Computed values

Calculations on Sc<sub>6</sub>GeSb<sub>2</sub>Te<sub>3</sub> in #12 with r2SCAN yield an average Bader charge of Sc of 1.58 e, an average Bader charge of Ge of -2.03 e, an average Bader charge of Sb of -1.68 e and an average Bader charge of Te of -1.36 e.